Calculated properties

(111)-oriented CuO with a clean surface, reaction CuCl2(PMe3)* + 2 H* (on O) → Cu vacancy holding 2 H + CuCl2(PMe3)(g) at a top Cu atom (originally bonded to 3 O), 1.39 nm² cell by RPBE//r²SCAN+rVV10 (remark: not checked against measurements; a state may be metastable; another spin state is close in energy; its electronic state is in doubt; r2SCAN+rVV10 distorts this crystal's cell) -> energy cost of releasing the etch product from the surface into the gas phase 0.57 eV
(01-12)-oriented InF3 surface, reaction In(DME)* + 3 F* → In vacancy + InF3(DME)(g) (DME = 1,2-dimethoxyethane) at a top In atom (originally bonded to 6 F), 1.17 nm² cell by rev-vdW-DF2//r²SCAN+rVV10 (remark: not checked against measurements) -> energy cost of releasing the etch product from the surface into the gas phase 3.90 eV